A surface Si atom (bonded to 3 Si, and to Si of the adsorbate; level with the adsorbate-free surface's top heavy atom) beside the adsorbed product of the step Si-H* + SiH2(NEt2)2 → Si-SiH2(NEt2)* + HNEt2 on Si(100)-(2×1), with one H on each dimer atom (coverage 0.85 per nm²) was studied in HSE06 ΔSCF on r2SCAN+rVV10 geometries (remark: its lab check passed, but had no case like this; the product may have lower forms), where its binding energy Eb of the silicon 2p3/2 level with respect to the vacuum level of the surface without adsorbates (calibrated to one measured line) equals 103.83 eV and its ΔBE(Si 2p3/2) vs. the substrate peak equals -0.08 eV.